[DFT (r2SCAN)] Hf3Ti2As3 (P63/mcm): average interband dielectric loss factor ε″ over the 800–2500 nm band = 37
[DFT (r2SCAN)] CoMnAs₂ (P3̄m1, No. 164): L* = 78, CIELAB red-green coordinate a* = 0.00, yellowness (b*) = 6, chroma C* = 6
[DFT (r2SCAN)] AlZn₂Mg₃ (Fd3̄m, No. 227): L* = 92, CIELAB red-green coordinate a* = 1, yellowness (b*) = -1, chroma C* = 1
[DFT (r2SCAN)] Hf2S3 (Cc): stiffness matrix element C11 = 163 GPa, stiffness matrix element C12 = 50.2 GPa, stiffness matrix element C13 = 59.6 GPa, stiffness matrix element C22 = 162 GPa, stiffness matrix element C23 = 58.8 GPa, stiffness matrix element C33 = 143 GPa